## LaHfSbO₆ in P312
r2SCAN meta-GGA results
electron density of states mass: 0.57 m_e
effective density of conduction states at 300 K: 1.1e+19 per cm³
distance to the next conduction band: 1.54 eV
hole mass: 8.0 m_e
hole density of states mass: 20 m_e
effective density of valence states at 300 K: 2.2e+21 per cm³

## KCrF6 in R-3
r2SCAN+U results
electron density of states mass: 13 m_e
effective density of conduction states at 300 K: 1.2e+21 per cm³
distance to the next conduction band of its spin: 0.00 eV
distance to the conduction bottom of the other spin: 0.91 eV
hole mass: 15 m_e
hole density of states mass: 11 m_e

## Na3LiNiRuO6 in C2
r2SCAN+U results
electron density of states mass: 22 m_e
effective density of conduction states at 300 K: 2.6e+21 per cm³
distance to the next conduction band of its spin: 0.47 eV
hole mass: 8.7 m_e
hole density of states mass: 11 m_e
effective density of valence states at 300 K: 9.3e+20 per cm³

## Ca3BiP in C2/c
r2SCAN+rVV10 results
electron density of states mass: 0.20 m_e
effective density of conduction states at 300 K: 2.3e+18 per cm³
distance to the next conduction band: 0.14 eV
hole mass: 0.79 m_e
hole density of states mass: 0.97 m_e
effective density of valence states at 300 K: 2.4e+19 per cm³